Task: estimate the RPA@r2SCAN result for orthorhombic AuPdNiTa (F222, orthorhombic).
Answer: E_mix (ref. TaPd2Au and TaNi2Au, both I4/mmm) 22.54 meV/atom